{"compound": "InTeI", "space_group": "#12", "method": "r²SCAN+D3(BJ)", "a-axis lattice constant [angstrom]": 15.81, "unit-cell parameter b [angstrom]": 4.401, "c lattice constant [angstrom]": 7.536}
{"compound": "D03 Fe3Ga", "system": "W substitutional on Fe (WFe) (next to 4 Fe and 4 Ga), substitution level 1/24", "method": "DFT-PBEsol", "a-axis lattice constant [angstrom]": 5.696, "average of the 8 shortest interatomic distances from the doping site [angstrom]": 2.542, "relative change in volume per atom [%]": 1.585}
{"compound": "Zr5Sb4", "space_group": "P63/mcm", "method": "DFT-r2SCAN", "a-axis lattice constant [angstrom]": 8.820, "c lattice constant [angstrom]": 5.951}
{"compound": "B1 cadmium selenide", "method": "DFT-PBEsol", "a-axis lattice constant [angstrom]": 5.640}